DFT results

| Formula | Case | Method | Remark | Result |
|---|---|---|---|---|
| Ga_Si near the a-SiO2/a-InGaZnO4 interface | 0.3 Å into the amorphous SiO2 from interface 2, at a site bonded to 4 O | r2SCAN | one site in one model; shallow levels aren't counted | energetically favored charge state with the Fermi level at the top of the valence band of amorphous InGaZnO4 0.00 e; stable defect charge for the Fermi level at the bottom of the conduction band of amorphous InGaZnO4 -1 e |
| V_O–N complex near the a-Al2O3/a-InGaZnO4 interface | 1.6 Å into the amorphous InGaZnO4 from interface 2 | TASK | one site in one model; shallow levels aren't counted; includes a wider rearrangement of the stack; a more oxidized form may be more stable | energetically favored charge state with the Fermi level at the top of the valence band of amorphous InGaZnO4 5 e |
| near-interface C_O plus H in an a-HfO2/a-InGaZnO4 stack | 0.9 Å into the amorphous InGaZnO4 from interface 1 | r2SCAN | one site in one model; shallow levels aren't counted; the passivant doesn't stay bonded at the defect; includes a wider rearrangement of the stack; its depth differs with its charge | energetically favored charge state with the Fermi level at the top of the valence band of amorphous InGaZnO4 7 e; stable defect charge for the Fermi level at the bottom of the conduction band of amorphous InGaZnO4 5 e |